DFT results

According to rev-vdW-DF2, the molybdenum (111) surface with adsorbed CHC (1.2 nm² cell) has a work function (0.8 per nm²) of 4.25 eV, a mean Bader charge per adsorbate (0.8 per nm²) of -1.57 e, a work function (2.5 per nm²) of 4.21 eV, a mean Bader charge per adsorbate (2.5 per nm²) of -1.60 e, a work function (5.0 per nm²) of 4.17 eV and a mean Bader charge per adsorbate (5.0 per nm²) of -1.54 e.
According to rev-vdW-DF2, NH(ads) on tetragonal MoSi$_{2}$(112), Si termination (1.24 nm² cell) (remark: the surface itself rearranges) has a work function (16.9 per nm²) of 4.18 eV and a mean Bader charge per adsorbate (16.9 per nm²) of -1.44 e.
At the rev-vdW-DF2 level, an adlayer of CHC on Ni/Si-terminated NiSi(111) (1.16 nm² cell) (remark: the surface itself rearranges; at best metastable in rev-vdW-DF2) shows a work function (8.6 per nm²) of 3.70 eV and a mean Bader charge per adsorbate (8.6 per nm²) of -1.67 e.
According to rev-vdW-DF2//r2SCAN+rVV10, S-adsorbed Al(110) (θ = 6.7 S/nm², initially adsorbate-free surface) (0.90 nm² cell) (remark: a rebuilt layer, which a real surface needn't reach; r2SCAN+rVV10 missed its lab check on level shifts) has a work function of 4.48 eV and a change in work function from the unmodified surface of 0.22 eV.